We ran r²SCAN ΔSCF on r²SCAN+rVV10 geometries on a C atom (bonded to 3 H and Al; one of 2 alike) of intact adsorbed AlHMe2 on bare, unpassivated (110) NiAl (at a coverage of 1.08/nm²) (remark: not checked against measurements; partly dissociated, with a bond stretched by over 18%) and found that its core-level C 1s binding-energy shift (relative to C bonded to 3 H and Al in gaseous AlHMe2, after adding the adsorbate-free surface's work function) is -1.91 eV, its initial-state part of the C 1s shift (relative to C bonded to 3 H and Al in gaseous AlHMe2, after adding the adsorbate-free surface's work function) is 0.37 eV and its final-state (screening) part of the C 1s shift (relative to C bonded to 3 H and Al in gaseous AlHMe2, after adding the adsorbate-free surface's work function) is -2.28 eV. When the removal of one surface atom as HfF4(g) on structurally rearranged, initially clean (001) face of monoclinic HfO2 with 8.5 oxygen atoms per square nanometer each replaced by 2 F (1.05 nm² surface cell) is calculated with RPBE//r²SCAN+rVV10 (remark: not checked against measurements; a rebuilt layer, which a real surface needn't reach; an upper bound), the minimum removal energy over the sites sampled, any ligands coming from the surface is 0.46 eV. We ran LAK on oxygen vacancy defect in an amorphous Al2O3 capacitor with top and bottom Mo(110) electrodes (interface 1, a-Al2O3 side, 8.9 Å from the electrode's surface plane, site bonded to 3 Al, 8.9×10¹³ /cm²) (remark: one site in one model; not checked against measurements) and found that its formation energy with E_F at the electrode Fermi level, relative to O2 molecules is 6.71 eV, its O scavenging energy, site to electrode interstitial (negative if favorable) is 6.04 eV and its ΔE(O: this site → nearer interface), negative if favorable is 2.32 eV. We ran CCSD(T)-corrected RPA+rSE//r²SCAN+rVV10 on HCl adsorbed on Si(100)-(2×1), with one NH2 and one H on each dimer, and every NH2 on the same side of the row (coverage 0.85 per nm², intact) (remark: not checked against measurements; at best metastable, as a reacted form is lower in r2SCAN+rVV10) and found that its adsorption energy E_ads (negative = exothermic) is -0.22 eV.